Simulation summary

When hexagonal Y₃Ni₂AuIn₃ (P6̄2m) is calculated with r²SCAN, the occupation n_5s per In atom is 1.2, the occupied In 5s band centre relative to E_F is -5.88 eV, the occupation n_5p per In atom is 2.4 and the occupied In 5p band centre relative to E_F is -2.40 eV. When monoclinic Ba₂SnSe₂S₂ (P2₁/m) is calculated with r2SCAN+rVV10, the occupation n_5p per Ba atom is 6.0, the Ba 5p-band center vs. VBM (occupied states) is -12.39 eV, the occupation n_5s per Sn atom is 1.2, the Sn 5s-band center vs. VBM (occupied states) is -8.21 eV, the occupation n_5p per Sn atom is 2.2 and the occupation n_4p per Se atom is 5.0. We ran r²SCAN on SrCrRhP2 (I-4m2) (remark: metallic, and in good metals electrons carry most of the heat) and found that its B/G ratio is 1.92, its longitudinal wave speed c_L is 5.06 km s⁻¹, its speed of sound (transverse waves) is 2.80 km s⁻¹, its mean acoustic wave velocity is 3.12 km s⁻¹, its θ_D is 352 K and its amorphous limit of the lattice thermal conductivity is 0.85 W/(m K). When monoclinic LaGaTiO₅ (C2/c) is calculated with r²SCAN, the m*_DOS (electrons) is 1.8 m0, the effective density of states at the conduction band edge at room temperature is 6.1e+19 cm^-3, the energy separation between the two lowest conduction bands is 0.04 eV, the hole mass is 2.4 m0, the m*_DOS,h is 4.7 m0 and the valence band effective density of states N_v at room temperature is 2.6e+20 cm^-3. We ran r2SCAN+U on tetragonal Sr₄FeSnO₈ (P4/mmm) and found that its magnetization is 0.24 T and its spin polarization ratio at the Fermi level is 100 %. We ran r2SCAN+U on MnSe2O5 (C2/c) and found that its magnetic moment per atom is 0.00 μB/atom. We ran r²SCAN on hexagonal Nb₄C₂SbAs (P6̄m2) and found that its real part of the dielectric function at 633 nm is -2.3 and its ε_2 at 633 nm is 21. When NbRu6Al5 (Immm) is calculated with r²SCAN, the cell volume per atom is 13.7 A^3/atom.